DFT results

HSE06 on r2SCAN geometries predicts that an O atom (neighbours Ga at 1.87 Å (which has 4 O), Zn at 2.04 Å (3 O), Zn at 2.06 Å (4 O), In at 2.18 Å (6 O); 2.69 Å from the defect) at interstitial H (charge -1; as H on metal; nearest metals Zn at 1.6 Å, Zn at 2.0 Å, In at 2.7 Å, Ga at 2.8 Å and Zn at 3.1 Å) in melt-quenched amorphous InGaZnO₄ (quench rate 270 K/ps) (remark: such values missed their lab check; a learned potential made the glass; usually not the lowest form at this charge; includes a lasting rearrangement of the glass) has a ¹⁷O quadrupolar coupling constant C_Q of 3.63 MHz and a quadrupolar asymmetry of 0.48.